{"compound": "PtCuF4", "space_group": "Immm", "system": "+1.5% uniaxial strain along [100]", "method": "r2SCAN+D3(BJ)", "total magnetic moment per atom [Bohr magnetons per atom]": 0.11}
{"compound": "Fe5Ga2Si", "space_group": "I4/mmm", "system": "(001) in-plane biaxial strain of +1.5%, no out-of-plane cell relaxation", "method": "DFT (PBEsol)", "total magnetic moment per atom [Bohr magnetons per atom]": 0.30}